Simulation summary

hcp iron, under biaxial strain of +2.25% in the (10-10) plane
functional: r2SCAN meta-GGA
remark: doubtful; without LO-TO splitting
top optical phonon: 292 cm-1

NaHF2 in R-3m, -2.4% uniaxial strain along [0001]
functional: PBE+D3(BJ)
energy relative to the unstrained cell: 1.554 meV/atom
uniaxial stress, positive in tension: -1.632 GPa

Be4CdS3Se2 in R3m
functional: GGA-PBEsol
lowest optical phonon at the zone centre (negative if imaginary): 46.76 cm⁻¹
mean electronic relative permittivity: 5.975
long-wavelength refractive index (mean over directions): 2.444
birefringence (extraordinary less ordinary index): 0.090

GeSi2 in I-4m2, under biaxial strain of -0.5% in the (001) plane
functional: GGA-PBEsol
remark: without LO-TO splitting
top optical phonon: 481 cm-1

scandium yttrium oxide (ScY3O6) in R3
functional: GGA-PBE
calculated band gap: 4.67 eV

Sr2TiPbO6 in P4/mmm
functional: GGA-PBE
density: 6.263 g/cm³
mean distance to the nearest neighbour: 2.162 Å
lattice constant a: 4.125 Å
lattice constant c: 8.199 Å
mean distance from the Pb site to its 6 nearest neighbours: 2.107 Å

Al2PAs in R3m, -2.4% biaxial strain in the (0001) plane
functional: GW (G₀W₀@PBE)
calculated band gap: 1.84 eV

C6Ta2Ti2VZr in P3m1, under biaxial strain of -3% in the (0001) plane
functional: rSCAN
remark: doubtful: it includes the strain energy of another functional's geometry
energy relative to the unstrained cell: 53.36 meV/atom